First-principles data

| Crystal | System | Method | Remark | Core-level C 1s binding energy (from the vacuum level of the adsorbate-free surface, calibrated to one measured line) [eV] |
|---|---|---|---|---|
| α-cristobalite SiO2(101) surface with 4.9 single silanol groups per nm² | C atom (in C8H20MoN3; bonded to 3 H and C; one of 6 alike) of the adsorbed product of the step O-Mo(NtBu)2(NMe2)* + NH3 → O-Mo(NtBu)2(NH2)* + HNMe2 (earlier: Mo(NtBu)2(NMe2)2 binds at O-H and loses NMe2 as HNMe2), at a coverage of 0.61/nm² | r2SCAN ΔSCF on r2SCAN+rVV10 geometries | its lab check passed, but had no case like this; the product may have lower forms | 290.18 |